1. free pair of neutral fluorine and chromium atoms, energetically most favorable electronic state identified: scalar-relativistic r2SCAN highest occupied orbital energy (1.5 Å apart) -4.54 eV
2. a-SiO2 (4.1 OH/nm²), band of the bend of CH bonded to two C (mixed with the C-C stretch of CH bonded to two C; the 2nd highest in wavenumber of 6 such; one mode per cell) at the reacting site after the step O-H* + SiPh(OMe)3 → O-SiPh(OMe)2* + MeOH, 1.5 nm² per periodic cell: PBEsol (remark: such values missed their lab check in r2SCAN+rVV10; one small patch, and a learned potential made the glass; the product may have lower forms) harmonic wavenumber 1415 cm-1